DFT results

## As dangling-bond defect (backbonds to one As, one Ga and one In) with the dangling-bond As exchanged for Se, near the interface of Al2O3 on As-terminated In0.5Ga0.5As(001), in the In0.5Ga0.5As layer, 1.3 Å from its lower arsenic-terminated (001) boundary with Al2O3 (interface 2)
HSE06 results
remark: one site in one model; one charge is only metastable; this method missed its lab check
Et − Ev (0/-1), In0.5Ga0.5As: 0.94 eV
Et − Ev (0/-2), In0.5Ga0.5As: 0.82 eV
Et − Ev (-1/-2), In0.5Ga0.5As: 0.71 eV